Simulation summary

| crystal | space group | functional | remark | result | experiment |
|---|---|---|---|---|---|
| GeTc2O6 | P-31m | HSE06 | - | site magnetic moment (max.) 1.44 μ_B; μ_0M_s 0.00 T | - |
| VSn2O4F | P-1, triclinic | r2SCAN+rVV10 | - | site magnetic moment (max.) 1.33 μ_B; μ_0M_s 0.00 T; magnitude of the spin polarization at the Fermi level 0.00 %; ferromagnetic stabilization energy relative to the lowest competing magnetic order -45 meV per magnetic atom | - |
| VAlO3 | R-3, rhombohedral | r2SCAN | the magnetic order is undecided | site magnetic moment (max.) 1.46 μ_B; μ_0M_s 0.00 T | - |
| Fe2CuO4 | Pnma, orthorhombic | r2SCAN+U | - | site magnetic moment (max.) 3.98 μ_B; μ_0M_s 0.00 T; ferromagnetic stabilization energy relative to the lowest competing magnetic order -98.8 meV per magnetic atom | Fe2CuO4 (phase not stated): saturation magnetisation 0.17 T (298 K) |